[dielectric-dependent range-separated hybrid r2SCAN] substitutional defect W_Mo in an unsupported 2H-MoS2 sheet one monolayer thick: most stable charge with Fermi level in mid gap = 0.00 e, only stable charge = 0.00 e
[r2SCAN+rVV10] O2 on Se's site in free-standing monolayer 2H-WSe2: most stable charge with Fermi level in mid gap = 0.00 e
[rev-vdW-DF2] isolated potassium adatom on an unsupported 2H-WS2 monolayer: most stable charge with Fermi level in mid gap = 1 e
[r2SCAN+rVV10] Ta_B defect in a freestanding h-BN monolayer: most stable charge with Fermi level in mid gap = 0.00 e